DFT results

## low-density amorphous InGaZnO4 (5.53 g/cm³), Zn atom (with a share of the trapped electrons; neighbours O at 1.96 and 2.01 Å; nearest metal Ga at 2.51 Å; 1.53 Å from the defect) at an O vacancy (charge 0; the missing O was bonded to 1 In, 2 Ga and 1 Zn; nearest metals Zn at 1.5 Å, Ga at 1.7 Å, Ga at 2.3 Å, In at 2.4 Å and Ga at 3.7 Å)
HSE06 on r²SCAN geometries results
remark: such values missed their lab check; a learned potential made the glass
quadrupole coupling C_Q of ⁶⁷Zn: 34.9 MHz
field-gradient asymmetry η: 0.39

## a-In-Zn-O (cation ratio In:Zn = 1:3), Zn atom (bonded to 4 O; 2.58 Å from the defect) at interstitial H (charge -1; as H on metal; nearest metals Zn at 1.7 Å, Zn at 1.8 Å, Zn at 2.5 Å, Zn at 2.6 Å and Zn at 3.0 Å)
LAK on r²SCAN geometries results
remark: such values missed their lab check; a learned potential made the glass; usually not the lowest form at this charge; includes a lasting rearrangement of the glass; the sign means little, as η is near 1
quadrupole coupling C_Q of ⁶⁷Zn: 20.7 MHz

## amorphous In-Ga-Zn-O (In:Ga:Zn = 1:3:6), Zn atom (bonded to 4 O; 2.49 Å from the defect) at an O vacancy holding two H (charge 0; as two H on metals; the missing O was bonded to 1 In, 1 Ga and 2 Zn; nearest metals Ga at 1.8 Å, Zn at 1.8 Å, Zn at 2.5 Å, In at 2.9 Å and Zn at 3.5 Å)
LAK on r²SCAN geometries results
remark: such values missed their lab check; a learned potential made the glass; includes a lasting rearrangement of the glass
quadrupole coupling C_Q of ⁶⁷Zn: -18.2 MHz